Calculations on a complex of a Mg-for-Al substitution and an Y-for-Al substitution in α-Al2O3 in R-3c, no. 167 (charge +1, spin 1, about C1 symmetry, nucleus: Y with 8 O at 2.07 to 3.04 Å, part of the defect, 3.11 Å from the atom with the most spin) with DFT-HSE06 (remark: the isotropic part lacks core polarization) yield an isotropic hyperfine constant a of yttrium-89 of -8.46 MHz and an anisotropic ⁸⁹Y hyperfine parameter b (A∥ = a + 2b) of -2.29 MHz.

With DFT-HSE06, we obtain for a complex of a F-for-O substitution and a Hf-for-Y substitution in cubic O3Y2 (charge -1, spin 1/2, on the Y site with 6 O at a mean 2.28 Å, about C1 symmetry, nucleus: Y with 5 O at 2.22 to 2.36 Å and 1 F at 2.32 Å, with the most spin) (remark: hardly checked against measurements for such a metal; the orbital term is left out, and may be large; the isotropic part lacks core polarization) an isotropic hyperfine constant a of yttrium-89 of -53.5 MHz and an anisotropic ⁸⁹Y hyperfine parameter b (A∥ = a + 2b) of -2.97 MHz.